formula  space group  case  observed  functional  remark  surface formation energy [J m-2]
AgHg₂AlS₄ (silver mercury aluminum sulfide)  #121  (101) facet  -  r2SCAN  -  0.30
Pd7InGe2  I4/mmm  (103) surface  -  r2SCAN  -  1.27
BaCu₄S₄ (barium copper sulfide)  #87  (130) facet  -  r2SCAN  -  0.37
Ag₃NSeO₃ (112̄0) surface  #161  -  -  r2SCAN  -  0.48
Zn₁₇FeW₁₈N₃₆ (zinc iron tungsten nitride)  #12  (201) facet  -  r2SCAN  perhaps lowered by a distortion  2.30
V  Im-3m  (321) surface  V (bcc, Im-3m): mean surface energy 2.5 J/m²  PBEsol  -  2.94
LaCuSbO  P4/nmm  (101) surface  -  r2SCAN  -  0.69
WSi₁₅F₆₄ (110) surface  #215  -  -  r2SCAN+rVV10  -  0.10
Ni₃Se₈ (nickel selenide)  #148  (022̄1) facet  -  r2SCAN+rVV10  -  0.67
Sr₃SiO (001) surface  #62  -  -  r2SCAN+rVV10  -  0.79
YRu2SiC  Cmcm  (111) surface  -  r2SCAN  -  2.08
Sm₃Au₃Bi₄ intermetallic  #220  (211) facet  -  r2SCAN+rVV10  may be polar  1.06
Mg  P63/mmc  (0001) surface  -  r2SCAN  -  0.56
Cd₂GeP₄ (013) surface  #62  -  -  r2SCAN  -  0.65
USn₂ intermetallic  #65  (110) facet  -  r2SCAN  -  0.99
ZnIn₂SnN₄ (zinc indium tin nitride)  #31  (230) facet  -  r2SCAN  -  1.47